First-principles data

- Sr2ZrTiO6 (I4/m): MACE-MPA-0+D3(BJ) (machine-learned potential) E_f -3.42 eV atom⁻¹
- F4 In1 Mn1 (P-43m): revPBE (remark: doubtful: it includes the strain energy of another functional's geometry) E_f -2.13 eV atom⁻¹
- LaYPt4Sn4 (P4mm): GGA-PBEsol E_f -0.85 eV atom⁻¹
- ordered Ba0.5Sr0.5TaO3 (P4/mmm): GGA-PBE E_f -2.89 eV atom⁻¹